Computed values

## clean Si(001)-2×1, with its top layer of Ge, neutral Bi atom on Si's site, 2.36 nm² cell
r²SCAN+rVV10 results
remark: the reference's carrier lies at the surface, so it depends on that one's depth
average length of the Bi–host bonds in the ninth atomic layer: 2.62 angstrom